First-principles data

Formula & Space group & Case & Functional & DOS within ~0.2 eV of EF [states/eV per atom] \\
\hline
Bi1 Cu3 Se4 & C2/m & - & HISS & 0.296 \\
Hf1 In3 N4 & Pm3̄m & (110) plane strained biaxially by -0.8% & DFT-LDA & 0.262 \\